SrLa2ZrO6 in R3, No. 146 by r²SCAN (remark: signs depend on the cell's orientation) → second-harmonic coefficient (d11) 1.25 pm/V, second-harmonic coefficient (d31) 1.02 pm/V, second-harmonic coefficient (d33) -0.49 pm/V, second-harmonic coefficient (d22) 0.04 pm/V
In7RhGeO8 in F-43m, No. 216 by r²SCAN (remark: signs depend on the cell's orientation) → second-harmonic coefficient (d14) 42.7 pm/V
CdBr2 in P63mc by r²SCAN (remark: signs depend on the cell's orientation) → second-harmonic coefficient (d33) -0.60 pm/V, second-harmonic coefficient (d31) -0.57 pm/V
langasite-type La3Zn3SbSi2O14 by r²SCAN (remark: signs depend on the cell's orientation) → second-harmonic coefficient (d11) -2.18 pm/V
C12H8CdN2O4S in P-421m by r²SCAN (remark: signs depend on the cell's orientation) → second-harmonic coefficient (d14) -0.04 pm/V
CuAl3Se5 in P1 by r²SCAN (remark: signs depend on the cell's orientation) → second-harmonic coefficient (d23) 3.59 pm/V, second-harmonic coefficient (d31) 2.76 pm/V, second-harmonic coefficient (d11) -2.51 pm/V, second-harmonic coefficient (d33) 0.19 pm/V
Zn2GaTaN4 in Pmn21, No. 31 by r²SCAN (remark: signs depend on the cell's orientation) → second-harmonic coefficient (d33) -15.1 pm/V, second-harmonic coefficient (d32) 8.90 pm/V, second-harmonic coefficient (d31) 8.01 pm/V
Ag2IF·H2O in P21, No. 4 by r²SCAN (remark: signs depend on the cell's orientation) → second-harmonic coefficient (d14) -1.81 pm/V, second-harmonic coefficient (d16) -0.94 pm/V, second-harmonic coefficient (d22) -0.91 pm/V, second-harmonic coefficient (d23) -0.20 pm/V
In3PO4 in P63, No. 173 by r²SCAN (remark: signs depend on the cell's orientation) → second-harmonic coefficient (d33) -33.9 pm/V, second-harmonic coefficient (d31) -3.31 pm/V
La3ZnAlS7 in P63 by r²SCAN (remark: signs depend on the cell's orientation) → second-harmonic coefficient (d31) -2.78 pm/V, second-harmonic coefficient (d33) 1.19 pm/V
SrCaMgAsP in Cmc21, No. 36 by r²SCAN (remark: signs depend on the cell's orientation) → second-harmonic coefficient (d33) -9.67 pm/V, second-harmonic coefficient (d32) 7.73 pm/V, second-harmonic coefficient (d31) -4.96 pm/V
Ba(AsF6)2 in P1, No. 1 by r²SCAN (remark: signs depend on the cell's orientation) → second-harmonic coefficient (d13) -0.01 pm/V, second-harmonic coefficient (d11) -0.01 pm/V, second-harmonic coefficient (d31) -0.01 pm/V, second-harmonic coefficient (d12) 0.00 pm/V